With r²SCAN+rVV10 on rev-vdW-DF2 geometries, we obtain for an ordered monolayer of the silanetriol C4H12O3Si (O-H* + R-Si(OH)3 → O-Si(OH)2R* + H2O, R = butyl) on Si(111), with one OH on each top Si atom (molecular coverage 3.13 nm⁻², 2 per periodic cell) (remark: this kind of calculation missed its lab check; such changes were mostly too negative; the silanes aren't cross-linked) a surface-dipole contribution to the work function change on coating (vacuum-level step, no band bending) of 0.77 eV. Calculations on an ordered monolayer of the sulfonic acid C18H38O3S (R-SO3H → RSO3* + H*, R = octadecyl, H* on a surface anion) on pristine (10$\bar{1}$0) face of GaN (molecular coverage 3.04 nm⁻², 1 per periodic cell) with rev-vdW-DF2 (remark: this kind of calculation missed its lab check; such changes were mostly too negative) yield a surface-dipole contribution to the work function change on coating (vacuum-level step, no band bending) of -0.44 eV.